DFT results

Q: What does HSE06 give for the (101) facet of Hf5NbFe4 (No. 123) (6.1 Å thick film)?
A: The computed bandgap energy is 0.00 eV.

Q: What does ωB97X give for a neutral Rb vacancy (V_Rb) in RbCrI3 (No. 2) (30-atom host supercell) (remark: doubtful)?
A: The computed energy gap between occupied and unoccupied states is 4.703 eV.

Task: estimate the HSE06 result for the (010) facet of Ta3MoAs3P (No. 8) (8.4 Å thick film).
Answer: DOS near EF (about ±0.2 eV) 0.332 states/eV per atom

Task: estimate the r2SCAN result for a neutral N vacancy (V_N) (next to 3 Mo and 3 Nb) in Nb3MoN4 (No. 187) (32-atom host supercell).
Answer: DOS near EF (about ±0.4 eV) 0.332 states/eV per atom

Q: What does PBEsol+DMFT give for Ta4CoIr5Al6 (No. 121)?
A: The maximum dynamically screened moment of a d shell in the paramagnetic state is 0.490 μ_B, the max. instantaneous d moment is 1.514 μ_B and the quasiparticle mass enhancement is 1.148.

Task: estimate the r2SCAN result for the (100) facet of SnTe5 (No. 10) (5.5 Å thick film).
Answer: EA 5.51 eV

Q: What does PET-OMat-S (machine-learned potential) give for Ag incorporated on the Pt sublattice (Ag_Pt) in La4Pt (No. 87) (substituted fraction x = 1/5)?
A: The energy of substitution is 1.63 eV.

Q: What does TPSS give for ordered Sn0.375Ge0.5625Si0.0625 (No. 8)?
A: The DOS near EF (about ±0.4 eV) is 0.129 states/eV per atom.

Task: estimate the LDA result for a neutral Si vacancy (V_Si) (site 4 of 4) in Nb4IrPd3Si4 (No. 6) (24-atom host supercell).
Answer: DOS near EF (about ±0.4 eV) 0.564 states/eV per atom

Task: estimate the PBEsol result for Zr3TiNb2Sn2Pb (No. 38).
Answer: E_form -0.27 eV/atom

Task: estimate the r2SCAN result for a neutral In-on-Sb antisite (In_Sb) (site 1 of 6) in In3Ga4AsSb6 (No. 8) (42-atom host supercell) (remark: doubtful: the moment doesn't fit the electron count, so bands are partly filled on this k-mesh).
Answer: total magnetization of the cell 0.739 μ_B and maximum site-projected spin moment 0.104 μ_B

Task: estimate the r2SCAN result for As substituting for Si (14-fold site) in Ti2NbSi6 (C222) (1 in 24).
Answer: DOS near EF (about ±0.4 eV) 0.287 states/eV per atom

Task: estimate the PBEsol result for Zn incorporated on the Fe sublattice (Zn_Fe) in iron digermanide (FeGe2) (No. 140) (substituted fraction x = 1/8).
Answer: DOS near EF (about ±0.4 eV) 0.555 states/eV per atom, near-EF spin polarization -10.61 %, total magnetization of the cell 4.301 μ_B and maximum site-projected spin moment 1.460 μ_B

Q: What does PBE0 give for Ag4TiSiTe6 (No. 8) (remark: doubtful: it includes the strain energy of another functional's geometry)?
A: The ΔH_mix relative to Ag2TiTe3 (Cmc21) and Ag2SiTe3 (Cmc21) is -2.771 meV/atom.

Task: estimate the PBEsol result for Ge substituting for Bi in Ce3Pt3Bi4 (I-43d) (1 in 16).
Answer: unit-cell edge length a 9.877 Å, mean dopant-site bond length (CN = 3) 2.565 Å and relative change in volume per atom -0.914 %

Task: estimate the HSE06 result for the (010) facet of MgCdSSe (No. 8) (8.3 Å thick film).
Answer: EA 3.52 eV

Q: What does vdW-DF3-opt1 give for a two-dimensional crystal of In2Ga4Te3S3 (No. 8) (1-layer) (remark: doubtful)?
A: The EA is 4.42 eV.

Q: What does TM give for a sheet of ScInS3 (Cmc21) (2 layers)?
A: The ionization potential (IP) is 6.50 eV.

Task: estimate the PBEsol result for Au incorporated on the Co sublattice (Au_Co) in Co2ZrSi2 (No. 139) (substituted fraction x = 1/10).
Answer: energy of substitution 1.66 eV

Task: estimate the r²SCAN+D3(BJ) result for a sheet of V2CrS6 (C2/m) (1 layer).
Answer: net magnetic moment μ 0.46 μB per atom

Task: estimate the HSE06 result for a neutral O vacancy (next to 2 Ti and 1 W) in HfWTi2O8 (Cmmm) (24-atom cell, from the pure elements) (remark: doubtful: it includes the strain energy of another functional's geometry).
Answer: defect formation enthalpy ΔHf 5.11 eV

Q: What does HSE06 give for ScZn2SbO6 (No. 146)?
A: The computed largest gap near EF is 4.563 eV and the computed energy gap between occupied and unoccupied states is 4.563 eV.

Task: estimate the PBEsol result for the (100) facet of Be3ZnO4 (No. 121) (8.0 Å thick film).
Answer: computed bandgap energy 0.51 eV

Q: What does r2SCAN give for the (110) facet of Y3ScAg2 (No. 123) (5.0 Å thick film)?
A: The average nearest-neighbour interatomic distance is 2.974 Å, the distance between the top and bottom atomic planes of the slab is 2.530 Å and the minimum nearest-neighbour distance is 2.943 Å.

Q: What does rev-vdW-DF2 give for Pt3Ag2 (No. 166)?
A: The computed bandgap energy is 0.00 eV.

Q: What does r2SCAN give for the (010) surface of CoPt3Ni3 (Imm2) (9.0 Å film)?
A: The E_surf is 2.23 J/m^2.

Q: What does r2SCAN give for ZnCdSn2Sb4 (No. 82)?
A: The ΔH_mix relative to ZnSnSb2 (I-42d) and CdSnSb2 (I-42d) is 4.604 meV/atom.

Q: What does HSE06+D3(BJ) give for TiSn3S8 (No. 156)?
A: The computed largest gap near EF is 1.263 eV and the computed energy gap between occupied and unoccupied states is 1.263 eV.

Task: estimate the HISS result for the (110) facet of MgY2Sc (No. 99) (7.4 Å thick film).
Answer: computed bandgap energy 0.00 eV

Task: estimate the HSE06 result for the (010) surface of Ti4CN3 (P2/c) (12.0 Å film) (remark: doubtful: it includes the strain energy of another functional's geometry).
Answer: E_surf 2.93 J/m^2

Task: estimate the r2SCAN result for Ba2Pd2LiAgZn2 (No. 6).
Answer: cell volume per atom 24.7 Å³/atom

Task: estimate the MACE-MPA-0+D3(BJ) (machine-learned potential) result for Ca incorporated on the Ba sublattice (Ca_Ba) (7-fold site) in orthorhombic barium orthosilicate (substituted fraction x = 1/8).
Answer: energy of substitution -0.06 eV